First-principles data

With HSE06, we obtain for Au at the Si position in β-silicon nitride in P6₃/m (charge +1, spin 1, about C1 symmetry, nucleus: N with 2 Si at 1.69 to 1.70 Å and 1 Au at 2.14 Å, 3.14 Å from the atom with the most spin) a ¹⁴N isotropic hyperfine coupling constant of 21.8 MHz, a dipolar hyperfine coupling T of ¹⁴N (A∥ = A_iso + 2T) of 9.82 MHz, a ¹⁴N nuclear quadrupole coupling constant of 4.00 MHz, a quadrupolar asymmetry parameter η_Q of 0.84, a spin density integrated over the atom's Voronoi cell of 0.422 electrons and a l = 0 projected spin population in the atom's PAW sphere of 0.020 electrons.

With r²SCAN on HSE06 geometries, we obtain for B on Ga's site next to interstitial N in wurtzite GaN in P63mc (charge +2, spin 1/2, about Cs symmetry, nucleus: N with 1 B at 1.47 Å and 3 Ga at 1.98 to 2.12 Å, 2.41 Å from the atom with the most spin) (remark: in a test radical the isotropic part was over 25% off the all-electron value) a ¹⁴N isotropic hyperfine coupling constant of 7.01 MHz and a dipolar hyperfine coupling T of ¹⁴N (A∥ = A_iso + 2T) of 1.51 MHz.